DFT results

Crystal & System & Theory & Remark & Result \\
\hline
reaction Ru(acac)3* → Ru(CH3C(O)CC(CH3)O)(acac)2* + H* on Al-terminated RuAl(100) & acac: acetylacetonate & r2SCAN+rVV10//rev-vdW-DF2 & this method puts whole depositions too far uphill; close to its periodic image, so may depend on the cell's size & reaction energy for separately adsorbed reactants and products -2.31 eV \\
the reaction Cu(hfac)2* + H* → Cu(hfac)* + Hhfac* on Al-terminated θ-CuAl2(001) & Hhfac: hexafluoroacetylacetone (enol), hfac: hexafluoroacetylacetonate & r2SCAN+rVV10//rev-vdW-DF2 & this method puts whole depositions too far uphill & reaction energy for separately adsorbed reactants and products -0.55 eV \\
CuO(acac)* dissociation to Cu(acac)* + O* on the (111) surface of copper & acac: acetylacetonate & optB88-vdW//rev-vdW-DF2 & this method puts whole depositions too far uphill & reaction energy for separately adsorbed reactants and products 0.21 eV \\
otherwise H-terminated Si(110) & reaction SnCl4(g) → SnCl3* + Cl* (dissociative adsorption) at two top atoms that surface each other across a trough (bare Si and bare Si), 1.25 nm² cell & HSE06-D3(BJ)//r2SCAN+rVV10 & not checked against measurements & E_rxn (product vs. separated reactants) -3.38 eV \\